Simulation summary

HSE06 hybrid DFT gives the (11-20) surface of FeCo2 (P-3m1) (7.9 Å film) a magnetization M of 2.29 μB per atom.

HSE06 hybrid DFT predicts that the monoclinic wolframite-type CuO₄W(001) surface (7.5 Å thin film) (remark: not the ground state) has a magnetization M of 0.17 μB per atom.

GGA-PBEsol gives the Co₅NiPt₆(001) surface (Immm, No. 71) (16.9 Å thin film) a magnetization M of 1.06 μB per atom.

r2SCAN meta-GGA predicts that Co₂ScTi (P4/mmm, No. 123) (remark: doubtful) has a magnetization M of 0.28 μB per atom.

r2SCAN meta-GGA gives a freestanding sheet of S₂Se₂SnV (Pm, No. 6) (number of layers: 1) a magnetization M of 0.19 μB per atom.

HSE06 hybrid DFT gives the FeLiO₆Pb₂(001) surface (C2/c, No. 15) (8.5 Å thin film) (remark: not the ground state) a magnetization M of 0.37 μB per atom.

TM predicts that Co₂Ir (C2/m, No. 12) has a magnetization M of 1.33 μB per atom.

GGA-PBEsol predicts that BMn₆Si₂ (P6̄2m, No. 189) has a magnetization M of 0.80 μB per atom.

HSE06 hybrid DFT gives Ag₄CoSc₅ (P4/mmm, No. 123) a magnetization M of 0.06 μB per atom.

GGA-PBEsol gives the (0001) surface of Fe9PtPd2 (P-3m1) (6.4 Å film) a magnetization M of 2.20 μB per atom.

PBEsol+SOC predicts that BrCoTe (Pmmn, No. 59) has a magnetization M of 0.00 μB per atom.

vdW-DF2 gives the (001) surface of MnCo2 (Cmcm) (3.9 Å film) a magnetization M of 0.75 μB per atom.

r2SCAN+SOC gives the (100) surface of TiCo5 (Cmmm) (3.5 Å film) (remark: doubtful) a magnetization M of 1.21 μB per atom.

MVS gives a freestanding sheet of HfS₂Se₂V (C2/m, No. 12) (number of layers: 1) a magnetization M of 0.17 μB per atom.

GGA-PBEsol predicts that Fe₆Ni₅Pd (Cmmm, No. 65) has a magnetization M of 1.61 μB per atom.

HSE06 hybrid DFT predicts that the AsCaHMn(100) surface (P4/nmm, No. 129) (5.7 Å thin film) has a magnetization M of 0.94 μB per atom.